DFT results

With PBEsol on HSE06 geometries, we obtain for S on N's site next to Zr on Al's site in wurtzite AlN (space group P63mc) (charge +1, spin 1/2, about Cs symmetry, nucleus: N with 3 Al at 1.85 to 1.87 Å and 1 Zr at 2.13 Å, 2.13 Å from the atom with the most spin) an isotropic ¹⁴N hyperfine coupling a of -1.06 MHz, an axial ¹⁴N hyperfine coupling b (A∥ = a + 2b) of 2.21 MHz, a quadrupole coupling eQVzz/h of ¹⁴N of -0.58 MHz and a net spin on the atom (in its Voronoi cell) of 0.056 electrons.